Calculated properties

ordered In0.5Ga0.5N (space group P3m1, no. 156), Hg(Ga), on 1 of 9 sublattice sites; GGA-PBEsol (remark: doubtful); net spin moment of the cell 0.321 μB; largest spin moment on one atom 0.049 μB
zinc blende ZnS (space group F-43m, no. 216), Ag(Zn), 25% Ag doping; PBE0 (remark: doubtful); net spin moment of the cell 0.111 μB; largest spin moment on one atom 0.019 μB
alpha-quartz SiO2 (space group P3_221, no. 154), N(O), on 1 of 18 sublattice sites; GGA-PBE; net spin moment of the cell 1 μB; largest spin moment on one atom 0.291 μB
GeSi2N4 (space group Pm, no. 6), Vac(Ge)^{0} (site 2 of 2), 28 atoms per supercell; GGA-PBEsol; net spin moment of the cell 3.999 μB
SrTiO3 (space group R3m, no. 160), Vac(Sr)^{0}, 35 atoms per supercell; GGA-PBE (remark: doubtful); net spin moment of the cell 1.941 μB
Ge2SbAlTe5 (space group P3m1, no. 156), Te(Al)^{0}, 36 atoms per supercell; HSE (remark: doubtful); net spin moment of the cell 1 μB
In3As2Sb (space group P3m1), neutral Sb vacancy, 24-atom cell; GGA-PBEsol (remark: doubtful: the moment doesn't fit the electron count, so bands are partly filled on this k-mesh); net spin moment of the cell 0.539 μB; largest spin moment on one atom 0.051 μB
Hf3GeO8 (space group P-43m, no. 215), F(i)^{0}, 24 atoms per supercell; TASK; net spin moment of the cell 1 μB; largest spin moment on one atom 0.085 μB
ordered MoS0.5Se1.5 (space group P3m1, no. 156), Sc(Mo) (next to 6 Se), on 1 of 8 sublattice sites; PBE0 (remark: doubtful); net spin moment of the cell 1 μB
2H-WSe2 (space group P6_3/mmc, no. 194), Vac(W)^{0}, +0.8% biaxial strain in the (0001) plane, 24-atom supercell; GGA-PBE (remark: doubtful: the moment doesn't fit the electron count, so bands are partly filled on this k-mesh); net spin moment of the cell 0.720 μB; largest spin moment on one atom 0.151 μB
ordered AlSe0.5S0.5 (space group P-6m2, no. 187), Fe(Al) (next to 1 Al and 3 S), on 1 of 16 sublattice sites; PBE+D3(BJ); net spin moment of the cell 3.003 μB; largest spin moment on one atom 2.758 μB
ordered MoSe0.5Te1.5 (space group P3m1, no. 156), Vac(Te)^{0} (site 1 of 3), 24 atoms per supercell; GGA-PBE (remark: doubtful); net spin moment of the cell 0.117 μB; largest spin moment on one atom 0.039 μB
ordered HfS1.5Se0.5, Vac(S)^{0} (site 1 of 3) in a sheet, 36 atoms per supercell; r2SCAN+D3(BJ) (remark: doubtful: the moment doesn't fit the electron count, so bands are partly filled on this k-mesh); net spin moment of the cell 1 μB; largest spin moment on one atom 0.048 μB
rutile GeO2 (space group P42/mnm), neutral Ge vacancy, under -0.5% of biaxial strain in the (001) plane, 24-atom cell; PBEsol+D3(BJ) (remark: doubtful: the moment doesn't fit the electron count, so bands are partly filled on this k-mesh); net spin moment of the cell 3.692 μB; largest spin moment on one atom 0.375 μB
M'-YTaO4 (space group P2/c), Hf substituting for Ta, 1 in 4; GGA-PBE; net spin moment of the cell 0.990 μB; largest spin moment on one atom 0.182 μB
H4AsF (space group P6_3mc, no. 186), O(F), on 1 of 6 sublattice sites; GGA-PBE; net spin moment of the cell 1 μB